Calculations on a surface W atom (bonded to 10 W, and to N and C of the adsorbate; 0.1 Å above the adsorbate-free surface's top heavy atom) beside reacted Zr(NMe2)4 (split into C8H23N4Zr (on W) and H (on W)) on uncovered (110) face of tungsten (θ = 0.88 nm⁻²) with RPBE ΔSCF on r²SCAN+rVV10 geometries (remark: its lab check passed, but had no case like this; other products may be lower) yield a core-level W 4f7/2 binding energy (from the Fermi level, calibrated to one measured line) of 31.42 eV and a core-level W 4f7/2 binding-energy shift (relative to the substrate's own line) of 0.03 eV.